* ordered In₀.₇₅Ga₀.₂₅Se, 2D form, +4% biaxial strain in its plane: DFT (PBE) ionization potential 5.73 eV